Q: What does CHGNet 0.3.0 (machine-learned potential) give for MgCu$_{2}$F$_{6}$ in P$\bar{3}$1m (remark: doubtful: the cell is unstable against strain in DFT)?
A: The elastic constant C$_{11}$ is 88.91 GPa, the elastic constant C$_{12}$ is 94.43 GPa, the elastic constant C$_{13}$ is 66.65 GPa, the elastic constant C$_{33}$ is 99.76 GPa and the elastic constant C$_{44}$ is 16.63 GPa.

Q: What does GGA-PBEsol give for PdS (palladium sulfide) in P6$_{3}$/mmc (remark: doubtful: the cell is unstable against strain in DFT)?
A: The elastic constant C$_{11}$ is 151.3 GPa, the elastic constant C$_{12}$ is 157.6 GPa, the elastic constant C$_{13}$ is 124.7 GPa, the elastic constant C$_{33}$ is 228.3 GPa, the elastic constant C$_{44}$ is 1.71 GPa and the G$_{Hill}$ is 7.54 GPa.

Task: estimate the PET-OMat-S (machine-learned potential) result for AuAg$_{2}$In$_{2}$ in I4mm.
Answer: elastic constant C$_{11}$ 63.44 GPa, elastic constant C$_{12}$ 71.94 GPa, elastic constant C$_{13}$ 55.27 GPa, elastic constant C$_{33}$ 92.83 GPa and elastic constant C$_{44}$ 22.19 GPa

Task: estimate the SG4 result for TiSi (titanium monosilicide) in P4/mmm (remark: doubtful: the cell is unstable against strain in DFT).
Answer: elastic constant C$_{11}$ 270.6 GPa, elastic constant C$_{12}$ 50.08 GPa, elastic constant C$_{13}$ 108.9 GPa, elastic constant C$_{33}$ 274.1 GPa and elastic constant C$_{44}$ 93.46 GPa

Q: What does MACE-MPA-0 (machine-learned potential) give for Ag$_{2}$Se (silver selenide) in P$\bar{3}$m1?
A: The elastic constant C$_{11}$ is 95.36 GPa, the elastic constant C$_{12}$ is 45.09 GPa, the elastic constant C$_{13}$ is 41.85 GPa, the elastic constant C$_{33}$ is 56.36 GPa and the elastic constant C$_{44}$ is 12.80 GPa.

Q: What does SevenNet-0 (machine-learned potential) give for TiAg2Al in Fm-3m?
A: The elastic constant C$_{11}$ is 109.4 GPa, the elastic constant C$_{12}$ is 121.0 GPa and the elastic constant C$_{44}$ is 37.55 GPa.

Task: estimate the GGA-PBEsol result for ZrGeSi$_{4}$N$_{8}$ in I$\bar{4}$ (remark: doubtful: the cell is unstable against strain in DFT).
Answer: elastic constant C$_{11}$ -630.2 GPa, elastic constant C$_{12}$ 1145 GPa, elastic constant C$_{13}$ 166.5 GPa, elastic constant C$_{33}$ 178.4 GPa and elastic constant C$_{44}$ 113.1 GPa

Q: What does PET-OMat-S (machine-learned potential) give for PbZn4Te5 in I-4m2?
A: The elastic constant C$_{11}$ is 60.95 GPa, the elastic constant C$_{12}$ is 18.26 GPa, the elastic constant C$_{13}$ is 30.90 GPa, the elastic constant C$_{33}$ is 57.86 GPa and the elastic constant C$_{44}$ is -147.4 GPa.